[r2SCAN+rVV10] CuZn (110) in contact with MoSi2 (001): work of separation (WoS) = 2.71 J m⁻², effective work of adhesion min(W_sep, 2γ_metal) = 2.71 J m⁻², equilibrium contact angle = 47 degrees, metal–substrate distance = 1.90 Å
[r2SCAN+rVV10] R-3c Ga2O3(01-12) on Pnnm FeP2(010): work of interfacial separation = 1.57 J m⁻², smallest cross-interface atomic separation = 2.22 Å, interface dipole (ID) = -0.39 eV